Simulation summary

rhombohedral PtAg2Cu4 [R3m, No. 160], (11-20) surface, 6.8 Å slab | HISS (remark: doubtful) | WF 4.21 eV
orthorhombic TiPtSi2 [Pmn2_1, No. 31], (100) surface, 4.0 Å slab | HSE06 (remark: doubtful) | WF 4.68 eV
monoclinic TiNb4 [C2/m, No. 12], (001) surface, 8.3 Å slab | HSE06 | WF 3.47 eV
triclinic CuClI [P-1, No. 2], (100) surface, 16.2 Å slab | PBEsol | WF 6.00 eV
trigonal FeCoNi2 [P-3m1, No. 164], (11-20) surface, 4.9 Å slab | EV93 | WF 3.80 eV
Sr6Pt2Pd, slab model of the (10-10) surface, thickness ≈ 13 Å, indices referred to the ordered cell, Ni substituted for the outermost Pt | r2SCAN | WF 2.60 eV
tetragonal TiNi2Cu [P4/mmm, No. 123], (110) surface, 6.4 Å slab | HSE06 | WF 4.59 eV
Sc3Zr, slab model of the (0001) surface, ~8 Å thick, outermost Sc replaced by Lu | r2SCAN | WF 3.88 eV
MnBiO4 [Cmmm], (010) surface, 10.1 Å film | HSE06 | WF 6.21 eV
trigonal Rh3NiAl6 [P3m1, No. 156], (11-20) surface, 4.1 Å slab | PBEsol | WF 4.64 eV
tetragonal BaMn2Ge2 [I4/mmm, No. 139], (100) surface, 8.1 Å slab | r2SCAN | WF 3.33 eV
tetragonal Ti3WNi2 [P4/mmm, No. 123], (101) surface, 11.7 Å slab | LDA | WF 3.84 eV